Relaxed structures from a DFT study of interstitial Li at the I3 (T2) stacking fault on (0001) in Ge (P63/mmc)

They can include metastable forms, forms that only their symmetry keeps from distorting, and reference structures, such as a clean host or a free molecule. Many lattices were held, and may come from another functional. Learned potentials proposed many of the starting structures, and made any amorphous part.

A periodic cell with the fault and a point defect at one site (192 Ge and 1 Li atoms, charge +1), relaxed in r2SCAN:
193
Lattice="11.9986 -6.9274 0 0 13.8548 0 0 0 26.3789" pbc="T T T"
Ge 6.002 -3.466 0.023
Ge 10 -3.464 0.018
Ge 4 0 0.018
Ge 8.002 -0.001 0.02
Ge 1.999 3.466 0.02
Ge 6 3.466 0.023
Ge 9.999 3.463 0.018
Ge 0 6.927 0.022
Ge 4 6.928 0.019
Ge 8 6.927 0.019
Ge 11.996 6.926 0.023
Ge 1.999 10.389 0.021
Ge 6.001 -3.464 2.494
Ge 10 -3.464 2.489
Ge 0 0 2.494
Ge 4 0 2.489
Ge 8 0 2.49
Ge 2 3.464 2.49
Ge 6 3.465 2.494
Ge 9.999 3.463 2.489
Ge 0.001 6.928 2.493
Ge 4 6.928 2.489
Ge 8 6.927 2.489
Ge 2 10.391 2.49
Ge 9.998 -5.773 3.319
Ge 3.999 -2.31 3.318
Ge 8 -2.309 3.319
Ge 2 1.154 3.318
Ge 5.999 1.153 3.318
Ge 9.998 1.155 3.318
Ge -0.001 4.617 3.318
Ge 3.998 4.619 3.319
Ge 8 4.618 3.319
Ge 2.001 8.082 3.319
Ge 5.999 8.08 3.318
Ge -0.001 11.544 3.319
Ge 9.998 -5.772 5.789
Ge 3.999 -2.309 5.789
Ge 7.999 -2.309 5.789
Ge 2 1.155 5.789
Ge 5.999 1.154 5.789
Ge 9.998 1.155 5.789
Ge -0.001 4.617 5.789
Ge 3.999 4.618 5.789
Ge 8 4.618 5.789
Ge 2 8.082 5.789
Ge 5.999 8.081 5.789
Ge 0 11.545 5.79
Ge 6 -3.463 6.616
Ge 9.999 -3.463 6.618
Ge 0.001 0 6.616
Ge 4 0 6.618
Ge 8 0 6.618
Ge 2 3.464 6.618
Ge 6 3.464 6.616
Ge 10 3.464 6.618
Ge 0.001 6.928 6.614
Ge 4 6.927 6.618
Ge 8 6.928 6.616
Ge 2 10.391 6.618
Ge 6 -3.465 9.09
Ge 9.998 -3.464 9.091
Ge -0.001 -0.001 9.09
Ge 3.999 -0.001 9.092
Ge 7.999 -0.001 9.091
Ge 1.999 3.464 9.091
Ge 5.999 3.464 9.09
Ge 9.999 3.463 9.091
Ge 0 6.927 9.086
Ge 3.999 6.927 9.091
Ge 7.999 6.927 9.087
Ge 1.999 10.39 9.091
Ge 7.998 -2.31 9.915
Ge 11.997 -2.309 9.913
Ge 1.998 1.154 9.913
Ge 5.999 1.154 9.914
Ge 9.999 1.153 9.913
Ge 3.998 4.617 9.915
Ge 7.998 4.619 9.913
Ge 1.998 8.08 9.913
Ge 5.999 8.08 9.913
Ge 9.996 8.081 9.913
Ge -0.001 11.545 9.915
Ge 3.998 11.544 9.914
Ge 4 -2.31 12.366
Ge 8.002 -2.311 12.367
Ge 1.999 1.155 12.366
Ge 6 1.155 12.366
Ge 10.004 1.152 12.364
Ge 0 4.623 12.364
Ge 4 4.622 12.367
Ge 8 4.623 12.364
Ge 11.996 4.617 12.368
Ge 1.996 8.078 12.364
Ge 6.004 8.079 12.364
Ge 9.994 8.08 12.364
Ge 11.993 -4.616 13.178
Ge 1.999 -1.155 13.187
Ge 5.999 -1.155 13.186
Ge 9.998 -1.154 13.195
Ge 3.999 2.309 13.186
Ge 8.003 2.311 13.178
Ge 1.999 5.771 13.195
Ge 5.999 5.772 13.195
Ge 9.998 5.773 13.195
Ge 0 9.236 13.195
Ge 3.999 9.231 13.178
Ge 7.998 9.236 13.195
Ge 11.941 -4.587 15.651
Ge 6.015 -1.163 15.663
Ge 9.996 -1.151 15.671
Ge 3.998 2.329 15.664
Ge 8.054 2.342 15.651
Ge 1.997 5.769 15.671
Ge 6 5.77 15.67
Ge 10 5.775 15.671
Ge 0.004 9.236 15.671
Ge 3.999 9.172 15.651
Ge 7.995 9.236 15.671
Ge 1.984 12.691 15.664
Ge 8.008 -2.314 16.514
Ge 11.995 -2.295 16.514
Ge 1.93 1.196 16.481
Ge 6.069 1.196 16.481
Ge 10.013 1.151 16.514
Ge 4 4.63 16.514
Ge 8.002 4.634 16.514
Ge 11.99 4.613 16.514
Ge 1.989 8.072 16.514
Ge 6.011 8.072 16.514
Ge 9.984 8.077 16.514
Ge 4 11.466 16.481
Li 4 -0.001 17.333
Ge 9.994 -5.772 18.965
Ge 8.002 -2.313 18.964
Ge 11.993 -2.309 18.965
Ge 1.98 1.165 18.976
Ge 6.016 1.164 18.976
Ge 10 1.156 18.965
Ge 3.998 4.623 18.964
Ge 8.001 4.618 18.965
Ge 11.993 4.614 18.963
Ge 1.999 8.077 18.965
Ge 5.997 8.077 18.965
Ge 3.997 11.523 18.976
Ge 6.01 -3.47 19.796
Ge 10 -3.465 19.797
Ge 8.009 -0.008 19.796
Ge 2 3.476 19.797
Ge 5.997 3.476 19.796
Ge 9.997 3.462 19.797
Ge -0.001 6.927 19.795
Ge 3.999 6.929 19.797
Ge 7.998 6.927 19.795
Ge 11.987 6.919 19.796
Ge 1.987 10.385 19.797
Ge 3.999 0 19.875
Ge 6.004 -3.466 22.269
Ge 10 -3.464 22.27
Ge 4 0 22.335
Ge 8.003 -0.002 22.27
Ge 2 3.468 22.27
Ge 5.999 3.469 22.269
Ge 9.998 3.463 22.27
Ge 0 6.927 22.268
Ge 4 6.928 22.27
Ge 7.999 6.927 22.268
Ge 11.994 6.925 22.269
Ge 1.996 10.389 22.27
Ge 8 -2.311 23.101
Ge 11.996 -2.308 23.1
Ge 1.983 1.162 23.106
Ge 6.013 1.163 23.106
Ge 10 1.154 23.099
Ge 3.999 4.619 23.101
Ge 8 4.619 23.099
Ge 11.996 4.617 23.101
Ge 1.998 8.079 23.1
Ge 5.999 8.079 23.1
Ge 9.996 8.082 23.099
Ge 4 11.527 23.107
Ge 9.998 -5.773 25.57
Ge 7.998 -2.31 25.571
Ge 1.996 1.155 25.577
Ge 6.001 1.156 25.577
Ge 9.999 1.154 25.57
Ge -0.001 4.619 25.57
Ge 3.999 4.618 25.571
Ge 7.998 4.618 25.57
Ge 1.999 8.081 25.57
Ge 5.999 8.081 25.57
Ge -0.001 11.545 25.572
Ge 4 11.542 25.577

A periodic cell with the fault and a point defect at one site (192 Ge and 1 Li atoms, charge +1), relaxed in r2SCAN:
193
Lattice="11.9986 -6.9274 0 0 13.8548 0 0 0 26.3789" pbc="T T T"
Ge 11.997 -6.928 0.035
Ge 5.999 -3.463 0.037
Ge 9.999 -3.463 0.035
Ge 4 -0.001 0.033
Ge 8 -0.001 0.033
Ge 1.999 3.464 0.032
Ge 6 3.464 0.035
Ge 9.998 3.464 0.035
Ge 0 6.927 0.036
Ge 3.999 6.929 0.033
Ge 7.999 6.927 0.035
Ge 2 10.392 0.035
Ge 5.998 -3.464 2.506
Ge 9.999 -3.464 2.505
Ge 0 0 2.506
Ge 3.999 0 2.503
Ge 7.999 0 2.504
Ge 2 3.464 2.503
Ge 5.999 3.464 2.505
Ge 9.998 3.464 2.505
Ge 0 6.927 2.506
Ge 3.999 6.927 2.504
Ge 7.999 6.927 2.505
Ge 2 10.391 2.505
Ge 9.997 -5.773 3.333
Ge 3.998 -2.309 3.333
Ge 7.998 -2.31 3.332
Ge 1.999 1.154 3.332
Ge 5.998 1.153 3.332
Ge 9.997 1.154 3.332
Ge -0.001 4.617 3.333
Ge 3.998 4.618 3.332
Ge 7.998 4.618 3.333
Ge 11.997 4.617 3.333
Ge 1.999 8.082 3.332
Ge 5.998 8.081 3.332
Ge 9.998 -5.774 5.803
Ge 3.999 -2.31 5.804
Ge 7.999 -2.31 5.803
Ge 1.999 1.154 5.803
Ge 5.999 1.154 5.803
Ge 9.999 1.154 5.803
Ge -0.001 4.617 5.803
Ge 3.999 4.618 5.803
Ge 7.999 4.617 5.804
Ge 1.999 8.082 5.803
Ge 5.999 8.082 5.803
Ge -0.001 11.545 5.803
Ge 6 -3.464 6.631
Ge 9.999 -3.464 6.631
Ge 0 0 6.63
Ge 4 0 6.631
Ge 8 0 6.629
Ge 2 3.464 6.63
Ge 6 3.464 6.63
Ge 9.999 3.463 6.632
Ge 0.001 6.927 6.631
Ge 4 6.928 6.629
Ge 7.999 6.927 6.632
Ge 2 10.391 6.632
Ge 6 -3.465 9.104
Ge 9.999 -3.465 9.105
Ge 4 -0.002 9.104
Ge 8.002 -0.003 9.101
Ge 1.999 3.464 9.104
Ge 6.001 3.464 9.103
Ge 10 3.462 9.105
Ge 0 6.927 9.104
Ge 4 6.93 9.101
Ge 7.999 6.927 9.105
Ge 11.996 6.925 9.102
Ge 2 10.39 9.105
Ge 7.998 -2.311 9.929
Ge 11.997 -2.309 9.928
Ge 1.997 1.152 9.922
Ge 6.001 1.152 9.921
Ge 9.999 1.153 9.929
Ge 3.999 4.62 9.921
Ge 7.999 4.617 9.928
Ge 1.999 8.081 9.929
Ge 5.999 8.081 9.929
Ge 9.998 8.081 9.93
Ge 0 11.544 9.93
Ge 3.999 11.543 9.928
Ge 9.999 -5.774 12.381
Ge 4.002 -2.312 12.379
Ge 8.002 -2.311 12.381
Ge 1.986 1.145 12.373
Ge 6.016 1.145 12.373
Ge 10.002 1.153 12.381
Ge 0 4.619 12.379
Ge 4.001 4.635 12.373
Ge 8.003 4.619 12.379
Ge 2.001 8.083 12.381
Ge 6.001 8.083 12.381
Ge 0 11.544 12.381
Ge 4 2.308 13.14
Ge 8 -4.619 13.208
Ge 11.996 -4.616 13.206
Ge 6 -1.16 13.207
Ge 9.999 -1.155 13.207
Ge 8.004 2.311 13.206
Ge 1.997 5.774 13.207
Ge 6.004 5.774 13.207
Ge 10 5.772 13.208
Ge 0.001 9.236 13.208
Ge 4.001 9.235 13.207
Ge 2.001 12.695 13.207
Ge 4 2.309 15.604
Ge 8 -4.619 15.684
Ge 11.989 -4.611 15.683
Ge 5.999 -1.167 15.684
Ge 9.998 -1.154 15.683
Ge 8.01 2.316 15.683
Ge 1.99 5.778 15.684
Ge 6.012 5.778 15.683
Ge 10.001 5.773 15.683
Ge 0.001 9.236 15.684
Ge 4.001 9.234 15.683
Ge 2.002 12.687 15.683
Ge 8.005 -2.31 16.516
Ge 11.996 -2.307 16.516
Ge 1.983 1.144 16.503
Ge 6.019 1.145 16.504
Ge 10.003 1.153 16.515
Ge 4.002 4.64 16.504
Ge 8.005 4.621 16.517
Ge 11.997 4.617 16.516
Ge 2.002 8.086 16.516
Ge 6.001 8.085 16.516
Ge 9.997 8.08 16.515
Ge 4.001 11.541 16.517
Li 3.998 2.31 18.145
Ge 8.002 -2.325 18.966
Ge 11.989 -2.304 18.966
Ge 1.929 1.114 18.999
Ge 6.068 1.114 18.999
Ge 10.013 1.159 18.966
Ge 8.008 4.623 18.966
Ge 11.995 4.602 18.967
Ge 3.999 4.698 18.999
Ge 1.988 8.092 18.966
Ge 6.01 8.092 18.967
Ge 9.983 8.086 18.966
Ge 3.999 11.534 18.966
Ge 6.002 -3.46 19.809
Ge 10.001 -3.467 19.81
Ge 4 -0.019 19.815
Ge 8.055 -0.032 19.829
Ge 1.983 3.473 19.815
Ge 6.016 3.474 19.816
Ge 9.997 3.46 19.81
Ge 0.004 6.927 19.809
Ge 7.995 6.927 19.81
Ge 11.942 6.895 19.828
Ge 3.999 6.993 19.829
Ge 1.998 10.395 19.81
Ge 6 -3.462 22.281
Ge 9.999 -3.464 22.282
Ge 4 0 22.289
Ge 8.004 -0.002 22.299
Ge 2 3.464 22.288
Ge 6 3.464 22.29
Ge 9.999 3.463 22.282
Ge 0.001 6.928 22.281
Ge 4 6.933 22.299
Ge 7.998 6.928 22.282
Ge 11.994 6.925 22.297
Ge 1.999 10.392 22.282
Ge 9.993 -5.771 23.117
Ge 7.999 -2.314 23.117
Ge 11.995 -2.308 23.112
Ge 1.998 1.154 23.113
Ge 5.999 1.154 23.113
Ge 10.003 1.156 23.117
Ge 3.998 4.619 23.114
Ge 8.001 4.62 23.113
Ge 11.997 4.614 23.117
Ge 1.995 8.085 23.117
Ge 6.002 8.085 23.117
Ge 3.999 11.542 23.113
Ge 9.997 -5.773 25.587
Ge 3.998 -2.31 25.584
Ge 7.998 -2.311 25.587
Ge 1.998 1.153 25.585
Ge 5.999 1.154 25.586
Ge 9.999 1.154 25.587
Ge -0.001 4.618 25.584
Ge 3.999 4.619 25.586
Ge 7.998 4.618 25.585
Ge 11.997 4.617 25.587
Ge 1.997 8.083 25.587
Ge 5.999 8.083 25.587
